DFT results

We ran DD-r2SCAN on B on Si's site next to a vacancy of O in α-quartz SiO2 in P3221 (net spin 0 μB at charge +1 and 1 μB at charge 0, in a metastable form at charge 0) and found that its (0/+) donor level above the valence band is 6.90 eV and its (0/+) donor level below the conduction band is 3.68 eV. We ran DFT-r2SCAN on an O atom (neighbours Ga at 1.84 Å (which has 4 O), Zn at 1.92 Å (4 O), In at 2.33 Å (4 O); 3.23 Å from the defect) at an O vacancy (charge +1; the missing O was bonded to 1 In, 1 Ga and 2 Zn; nearest metals In at 1.9 Å, Zn at 2.3 Å, Zn at 2.4 Å, Ga at 2.7 Å and Zn at 3.6 Å) in amorphous InGaZnO4 of low density (5.24 g/cm³) (remark: not checked against measurements; a learned potential made the glass; this form is never the stable one in HSE06) and found that its isotropic component of the ¹⁷O hyperfine tensor is -61.0 MHz, its ¹⁷O hyperfine coupling Axx (smallest-magnitude principal value) is -48.7 MHz, its oxygen-17 principal hyperfine parameter A of intermediate magnitude is -49.0 MHz and its principal ¹⁷O hyperfine coupling constant of largest magnitude is -85.3 MHz.